Computed values

crystal & system & method & computed band gap [eV] & experiment \\
\hline
α-quartz GeO$_{2}$ & ε_[1$\bar{1}$00] = -0.8%, uniaxial & mBEEF & 4.22 & unstrained GeO2 (hexagonal, quartz type, P3121): band gap 6.6 eV \\